First-principles data

CN5Zr6 (C2/m, monoclinic) by DFT (LDA) -> length of lattice vector a 10.68 Å, unit cell dimension b 3.221 Å, cell length c 9.090 Å, calculated density 7.389 g/cm^3, mean nearest-neighbor separation 2.264 Å, ∠(a, c) of the conventional cell 115.2 °
CuTa (R-3m, rhombohedral) by DFT-PBE (remark: doubtful: it includes the strain energy of another functional's geometry) -> ΔEf 0.29 eV/atom